Calculated properties

According to LAK on r2SCAN geometries, an O atom (bonded to 3 In; 3.17 Å from the defect) at an O vacancy (charge 0; the missing O was bonded to 2 In and 1 Ga; nearest metals Ga at 1.7 Å, In at 1.9 Å, In at 2.7 Å, In at 3.5 Å and In at 3.6 Å) in amorphous InGaZnO4 (remark: such values missed their lab check; a learned potential made the glass) has a NQCC C_Q for ¹⁷O of 5.05 MHz.